DFT results

compound  case  functional  remark  E_seg relative to a substitutional site in bulk WSi2 (negative if bound) [eV]
copper substituting for silicon at the (211) twin boundary in C11b WSi2  replacing silicon 2.5 Å from the grain-boundary plane, one solute atom for every 0.85 nm²  r²SCAN  not checked against measurements  -0.15
B on the Si site at the coincidence interface between tetragonal WSi2(110) and Ti-terminated TiN(111)  substitutional at the Si site under greatest compression, 0.71 nm² per solute, 4:9 supercell matching, rotation 0.2°, in-plane strain in TiN of 1.2% and 0.4%  r²SCAN  not checked against measurements; an idealized interface, with no sites tried inside the TiN  -0.84
W substituting for Si at the coincidence interface of tetragonal WSi2(110) with Si-terminated 3C-SiC(111)  antisite in place of Si, 1.2 Å away from the interface plane, areal density one antisite per 0.71 nm², 4:9 cell matching, rotation angle 0.2°, SiC in-plane strains of -1.7% and -2.5%  r²SCAN  not checked against measurements; an idealized interface, with no sites tried inside the SiC  -3.29